DFT results

scission of surface-bound CCHC(C)CH(C)O into surface-bound CCHC(C)CHO and a carbon adatom on Ru(10-11) by RPBE//rev-vdW-DF2 -> activation barrier from the adsorbed reactant 0.44 eV
Na/Al co-substituted wurtzite ZnO with cation-site fractions of 8.33% Na and 8.33% Al, no applied stress, one SQS realization with cell contents Zn40Na4Al4O48 by LDA (remark: not checked against measurements) -> electromechanical coupling kt² 9.3 %
bare α-Al2O3(0001), N atom (bonded to 2 H and N) of intact adsorbed N2H4, coverage 0.73 per nm² by r2SCAN+rVV10 -> bond length N-H 1.02 Å, bond length N-N 1.48 Å, height above the adsorbate-free surface's top heavy atom 2.6 Å
rutile polymorph of TiO2, (110) film strained 50% of the way to the lattice of RuO2, space group Cmm2, the ideal rutile cell's axes a ≤ b, single domain at 0 K and fixed strain by PBEsol (remark: the same calculation in r2SCAN+rVV10 missed its lab check; functionals disagree on how polar it is; the cell is polar, so this may be a frozen ferroelectric's response; undoped rutile TiO2 comes out much too soft) -> lowest principal static permittivity 141, middle principal static permittivity 185, highest principal static permittivity 251
substitutional C on an O site near the amorphous Al2O3/amorphous InGaZnO4 interface, 2.8 Å deep in a-InGaZnO4, measured from interface 1 by HSE06 (remark: one site in one model; shallow levels aren't counted; includes a wider rearrangement of the stack) -> stable charge across the gap of amorphous InGaZnO4 4 e
the reaction SiF2CH3* → SiFCH3* + F* on W(110) by harmonic transition-state theory on r2SCAN+rVV10//rev-vdW-DF2 (remark: the same calculation in rev-vdW-DF2 missed its lab check on barriers) -> log10 of the forward rate constant in s⁻¹ (200 °C) 6.9, log10 of the forward rate constant in s⁻¹ (300 °C) 8.0, log10 of the forward rate constant in s⁻¹ (400 °C) 8.7, log10 of the backward rate constant in s⁻¹ (300 °C, per site at unit coverages) 8.8
O interstitial in amorphous In-Ga-Zn-O (In:Ga:Zn = 3:2:1), site with a peroxide configuration at q = 0, one O bonded to two In (2.10, 2.12 Å), the other to Zn (2.18 Å) and In (2.21 Å) by HSE06 (remark: a learned potential made the glass; not checked against measurements, and a related check on crystals missed; the RPA puts such levels lower in energy; one site in one model) -> transition level below conduction band (0/-2) 0.83 eV
In1 P1, iridium substitutional on indium, M_tot = 1 μ_B at q = +1, M_tot = 2 μ_B at q = 0 by HISS + one-dimensional multiphonon theory with HSE06 coupling (remark: the spin is unsure; from an extrapolated curve; other routes probably dominate; such values missed their lab check badly, and real capture can be far faster) -> direct multiphonon capture cross-section at 300 K (hole capture at charge 0) 6.4e-19 cm²
Al7 Ga1 N8 (Cm), chromium substitutional on aluminum, chemically ordered alloy, 4b site, 4 N neighbors, mean bond length 1.89 Å by r2SCAN with HSE06 band edges (remark: such peaks were too low in GaN; this method missed its lab check on levels) -> emission peak if radiative (hole capture at charge 0) 2.04 eV
bare RuAl(110) surface, O atom (bonded to O, and to Ru of the surface; one of 2 alike) of intact adsorbed O2, adsorbate coverage of 1.00 per nm² by r2SCAN ΔSCF on r2SCAN+rVV10 geometries (remark: its lab check passed, but had no case like this; at best metastable, as a reacted form is lower) -> core-level O 1s binding energy (from the Fermi level, calibrated to one measured line) 530.84 eV
otherwise H-covered Si(001)-(2×1) with SB steps (rebonded), reaction SbH3(g) → SbH2* + H* (dissociative adsorption) at two neighbouring rebonded atoms at a step's foot (bare Si and bare Si), 4.73 nm² supercell by ωB97M-V//r2SCAN+rVV10 (remark: not checked against measurements) -> reaction energy (from the separated reactants to the product) -3.21 eV
a-Si3N4 surface bearing 4.3 NH2 groups and 4.3 NH groups per nm², reaction N-H* + Ru(EtCp)2 → N-Ru(EtCp)* + EtCpH (Ru(EtCp)2 = bis(ethylcyclopentadienyl)ruthenium) at a full inhibitor layer of methanesulfonic acid (bound by MeSO3H + NH2* → CH3SO3* + NH3; 3.4 per nm²), in-plane cell area 1.16 nm², pressure of the gas 10 Pa by transition-state theory on rev-vdW-DF2//r2SCAN+rVV10 (remark: not checked against measurements; a higher saddle may lie on the way; its edge-sharing tetrahedra may be unusually reactive; one patch of a glass that a learned potential made; the slab has a lower form; with estimated vibrations) -> Arrhenius activation energy of the reaction from the adsorbed state (250 °C) 4.34 eV, log10 of the rate constant of the reaction from the adsorbed state in s⁻¹ (250 °C) -28.9, log10 of the reverse rate constant in s⁻¹ (250 °C) 5.6, log10 of the reaction probability per collision (250 °C) -41.6
a free-standing (11-20) film of 10 cation layers cut from wurtzite (P63mc) AlN, with 1 H2O taken up on each face per 27 Å² cell by r2SCAN+rVV10 (remark: this method missed its lab check) -> surface energy (mean of both faces, relative to the crystal and free H2O at 0 K) 0.91 J/m², energy change from the bare film (per H2O taken up, negative if favorable) -3.057 eV
Al4 Ca1 (I4/mmm) by RPBE + Boltzmann transport (remark: the same calculation in r2SCAN missed its lab check) -> electron mean free path at 295 K, as ρλ over the phonon-limited resistivity (along a) 7.57 nm, electron mean free path at 295 K, as ρλ over the phonon-limited resistivity (along c) 7.08 nm, current-weighted electron mean free path at 295 K (along a) 8.47 nm, current-weighted electron mean free path at 295 K (along c) 7.55 nm
gas-phase dissociation TiCp(OH)2⁺ → TiCp(OH) + OH⁺ by ωB97M-V//ωB97X-D3(BJ) (remark: not checked against measurements) -> dissociation energy at 0 K 10.93 eV
gaseous diisopropyltellurium (Te(iPr)2), C atom (bonded to 3 H and C; one of 4 alike), isolated molecule by RPBE ΔSCF on r2SCAN+rVV10 geometries (remark: its lab check passed, but lacked some of these elements) -> core-level C 1s binding energy (from the vacuum level, calibrated to one measured line) 290.39 eV, core-level C 1s binding-energy shift (relative to C bonded to 4 H in gaseous CH4) -0.45 eV
4H-SiC (P63mc), oxygen substitutional on carbon paired with a carbon-site vacancy, 4H polytype, charge +1, spin 1/2, on the hexagonal site of C and the quasi-cubic site of C, about Cs symmetry, nucleus: Si with 3 C at 1.87 to 1.91 Å and 1 Si at 2.62 Å, with the most spin, mean of 2 alike by HSE06 (remark: the isotropic part lacks core polarization) -> principal ²⁹Si hyperfine value (smallest in size) -189 MHz, principal ²⁹Si hyperfine value (middle in size) -192 MHz, principal ²⁹Si hyperfine value (largest in size) -281 MHz
formation of [PO3(OH)]²⁻(aq) and H⁺(aq) from [PO2(OH)2]⁻(aq) by DLPNO-CCSD(T)/CBS//B3LYP-D4 plus ωB97M-V/SMD solvation with no outer waters and a literature proton hydration energy (remark: the same calculation in ωB97M-V/SMD missed its lab check; the method's mean absolute error on like measurements is 4.4 log units) -> pKa at 25 °C 13.8
clean NiSi(010) (Pnma setting, b the shortest axis), surface Ni atom (bonded to 5 Si, and to Ga of the adsorbate; 0.1 Å above the adsorbate-free surface's top heavy atom) beside reacted GaMe3 (split into CH3Ga (on Ni and Si) and 2 × CH3 (on Si)), adsorbate coverage of 0.89 per nm² by RPBE ΔSCF on r2SCAN+rVV10 geometries (remark: its lab check passed, but had no case like this; the thin slab distorts; the surface is metastable, as it has a lower form; other products may be lower) -> core-level Ni 2p3/2 binding-energy shift (relative to the substrate's own line) -0.63 eV
In-Ta co-doped m-Hf0.5Zr0.5O2 (P21/c), 3.12 cat% In and 3.12 cat% Ta, no applied stress, one SQS realization with cell contents Hf15Zr15InTaO64 by r2SCAN+rVV10 (remark: not checked against measurements) -> energy relative to the polar Pca21 phase -36.2 meV per formula unit
a-InZnO (In:Zn = 1:1), In atom (bonded to 6 O; to 5 O without the defect; 3.38 Å from the defect) at interstitial H (charge -1; as H on metal; nearest metals In at 1.7 Å, In at 1.9 Å, In at 2.7 Å, In at 2.8 Å and In at 3.4 Å) by HSE06 on r2SCAN geometries (remark: such values missed their lab check, which had only other elements; a learned potential made the glass; usually not the lowest form at this charge) -> quadrupole coupling C_Q of ¹¹⁵In 320 MHz
gas-phase dissociation Sb(NMe2)2⁻ → Sb(NMe2) + NMe2⁻ by ωB97M-V//ωB97X-D3(BJ) (remark: not checked against measurements; a ground state's spin is unsure) -> dissociation energy at 0 K 2.73 eV
gas-phase reaction ZrCl4 + H2S → ZrCl3(SH) + HCl by transition-state theory on ωB97M-V//PBE0-D3(BJ) (remark: not checked against measurements; the saddle lies below the separated products; the barrier from the reactants' complex may be much higher) -> log10 of the rate per molecule in s⁻¹ under 100 Pa of the co-reactant (200 °C) -4.2, log10 of the rate per molecule in s⁻¹ under 100 Pa of the co-reactant (300 °C) -2.9, log10 of the rate per molecule in s⁻¹ under 100 Pa of the co-reactant (400 °C) -1.9
a-GaZnO (Ga:Zn = 5:1), O atom (bonded to 3 Ga; 3.23 Å from the defect) at interstitial H (charge -1; as H on metal; nearest metals Ga at 1.6 Å, Ga at 2.1 Å, Ga at 3.0 Å, Ga at 3.1 Å and Zn at 3.3 Å) by r2SCAN (remark: such values missed their lab check; a learned potential made the glass; usually not the lowest form at this charge; includes a lasting rearrangement of the glass) -> quadrupole coupling C_Q of ¹⁷O 5.76 MHz, field-gradient asymmetry η 0.62